Calculated properties

[PBEsol ΔSCF on r2SCAN+rVV10 geometries] AlN(0001) slab with three F adatoms per four first-layer Al atoms, C atom (bonded to 3 H and N; C-N 1.49 Å) of intact adsorbed HNMe2, areal coverage of 1.00 per square nanometer (remark: not checked against measurements; the slab has an unscreened polarization field; a bond of the surface opens): ΔBE C 1s vs. HNMe2(g), C bonded to 3 H and N = 0.24 eV
[r2SCAN ΔSCF on r2SCAN+rVV10 geometries] clean anatase TiO2(101) surface, C atom (bonded to 3 F and C; one of 2 alike) of intact adsorbed hexafluoroacetylacetone (enol), areal coverage of 0.86 per square nanometer (remark: not checked against measurements; at best metastable, as a reacted form is lower): core-level C 1s binding-energy shift relative to C bonded to 3 F and C in gaseous Hhfac, a mean over 2 such atoms = -1.36 eV, initial-state part of the C 1s shift (relative to C bonded to 3 F and C in gaseous Hhfac, a mean over 2 such atoms) = -0.04 eV, final-state (screening) part of the C 1s shift (relative to C bonded to 3 F and C in gaseous Hhfac, a mean over 2 such atoms) = -1.32 eV